DFT results

According to r2SCAN+D4, (PH3Cl)(ICl2) [No. 1] has a formation enthalpy of -0.40 eV atom⁻¹.